crystal; symmetry; functional; energy of formation [eV/atom]
orthorhombic Ti8SnO; No. 20; PBEsol; -0.70